{"compound": "4H-CSi", "system": "Pd_Si, at the h site of Si, total magnetic moment 2 μ_B for q = 0 and 3 μ_B for q = -1", "method": "HISS", "remark": "such barriers missed their lab check, and real ones can be far lower", "classical barrier for electron capture at charge state 0 (configuration-coordinate diagram) [eV]": 1.97, "E_b (Marcus), electron capture, q = 0 [eV]": 2.26, "activation barrier for capture of a hole at charge -1, Marcus model [eV]": 1.52}
{"compound": "Si-I", "system": "B_Si–Ni_i center, spin state with total moment 1 μB for defect charge 0 and 0 μB for defect charge -1", "method": "HISS", "remark": "from an extrapolated curve; such barriers missed their lab check, and real ones can be far lower", "hole capture barrier E_b (classical, CCD, initial charge state q = -1) [eV]": 0.87}
{"compound": "sinoite (N2OSi2)", "system": "V_Si, N↑ − N↓ equivalent to 0 μB at q = -2 and 1 μB at q = -3, higher-lying local minimum at q = -3", "method": "HISS", "remark": "a lower electronic state was found; the carrier changes its orbital on the way; one vibration describes it poorly; from an extrapolated curve; such barriers missed their lab check, and real ones can be far lower", "classical barrier for electron capture at charge state -2 (configuration-coordinate diagram) [eV]": 0.11}
{"compound": "β-N4Si3", "space_group": "P6_3/m", "system": "Pt_i, spin state with total moment 1 μB for defect charge +1 and 0 μB for defect charge 0", "method": "HSE06 hybrid DFT", "remark": "the carrier changes its orbital on the way; one vibration describes it poorly; from an extrapolated curve; such barriers missed their lab check, and real ones can be far lower", "hole capture barrier E_b (classical, CCD, initial charge state q = 0) [eV]": 0.16}
{"compound": "wurtzite GaN", "space_group": "P6_3mc", "system": "Ga_N, N↑ − N↓ equivalent to 1 μB at q = +3 and 2 μB at q = +2, higher-lying local minimum at q = +2", "method": "r2SCAN meta-GGA", "remark": "one charge is never the lowest (negative U); a lower electronic state was found; one vibration describes it poorly; the carrier changes its orbital on the way; from an extrapolated curve; such barriers missed their lab check, and real ones can be far lower", "classical barrier for electron capture at charge state +3 (configuration-coordinate diagram) [eV]": 0.18}
{"compound": "monoclinic HfO2", "space_group": "P2_1/c", "system": "N_O–H_i center, 4-coordinate O site, mean O–Hf bond length 2.20 Å, spin-only moments 1 μB (charge -1) and 0 μB (charge -2), charge -1 in a higher-lying local minimum", "method": "HSE06 hybrid DFT", "remark": "one charge is never the lowest (negative U); the pair isn't bound at some charges; such barriers missed their lab check, and real ones can be far lower", "classical barrier for electron capture at charge state -1 (configuration-coordinate diagram) [eV]": 0.13, "E_b (Marcus), electron capture, q = -1 [eV]": 0.15}
{"compound": "beta-Ga2O3", "space_group": "C2/m", "system": "C on O's site, on the O site with 3 Ga neighbours at a mean 1.87 Å, net spin 0 μB at charge 0 and 1 μB at charge -1", "method": "r2SCAN meta-GGA", "remark": "one vibration describes it poorly; from an extrapolated curve; such barriers missed their lab check, and real ones can be far lower", "classical barrier for electron capture at charge state 0 (configuration-coordinate diagram) [eV]": 0.48, "E_b (Marcus), electron capture, q = 0 [eV]": 0.28}
{"compound": "alpha-quartz O2Si", "system": "C_i, spin state with total moment 1 μB for defect charge +1 and 0 μB for defect charge 0", "method": "DD-r²SCAN", "remark": "one charge is never the lowest (negative U); the same atoms are lower as another defect; such barriers missed their lab check, and real ones can be far lower", "hole capture barrier E_b (classical, CCD, initial charge state q = 0) [eV]": 2.21, "activation barrier for capture of a hole at charge 0, Marcus model [eV]": 1.58}
{"compound": "GaInO4Zn", "space_group": "P2/m", "system": "Hf_In–V_O center, cation-ordered model, In site with 6 nearest-neighbour O averaging 2.19 Å, O site with 1 Ga and 3 In nearest neighbours averaging 2.15 Å, net spin moment 0 μB for charge +3 and 1 μB for charge +2", "method": "r2SCAN meta-GGA", "remark": "one charge is never the lowest (negative U); the pair isn't bound at some charges; such barriers missed their lab check, and real ones can be far lower", "hole capture barrier E_b (classical, CCD, initial charge state q = +2) [eV]": 0.14}
{"compound": "monoclinic O2Zr", "system": "W_Zr, spin state with total moment 0 μB for defect charge +2 and 1 μB for defect charge +1", "method": "DD-r²SCAN", "remark": "the host also self-traps holes; such barriers missed their lab check, and real ones can be far lower", "hole capture barrier E_b (classical, CCD, initial charge state q = +1) [eV]": 1.70, "activation barrier for capture of a hole at charge +1, Marcus model [eV]": 1.40}
{"compound": "c-In2O3", "system": "O_i, spin state with total moment 1 μB for defect charge +1 and 0 μB for defect charge 0", "method": "r2SCAN meta-GGA", "remark": "the host also self-traps holes; from an extrapolated curve; such barriers missed their lab check, and real ones can be far lower", "hole capture barrier E_b (classical, CCD, initial charge state q = 0) [eV]": 0.07, "activation barrier for capture of a hole at charge 0, Marcus model [eV]": 0.10}
{"compound": "wurtzite AlN", "system": "C_N, N↑ − N↓ equivalent to 0 μB at q = +5 and 1 μB at q = +4, higher-lying local minimum at q = +4", "method": "HISS", "remark": "it has rearranged away from the named sites; an unsure charge correction; the carrier changes its orbital on the way; such barriers missed their lab check, and real ones can be far lower", "hole capture barrier E_b (classical, CCD, initial charge state q = +4) [eV]": 0.02, "activation barrier for capture of a hole at charge +4, Marcus model [eV]": 0.02}
{"compound": "alpha-Al2O3", "space_group": "R-3c", "system": "Os_Al, spin state with total moment 2 μB for defect charge +3 and 3 μB for defect charge +2", "method": "DD-r²SCAN", "remark": "such barriers missed their lab check, and real ones can be far lower", "hole capture barrier E_b (classical, CCD, initial charge state q = +2) [eV]": 0.04, "activation barrier for capture of a hole at charge +2, Marcus model [eV]": 0.04}